RuKS3 [R-3m, rhombohedral] by mBJ (remark: doubtful: the cells may differ in a second way, such as a distortion that only some of them made, so their differences needn't come from the stated change) => reflectance at 589 nm 30.42 %, refractive index at 589 nm 2.423, extinction coefficient at 589 nm 1.487, refractive index at 193 nm 2.009, extinction coefficient at 193 nm 1.211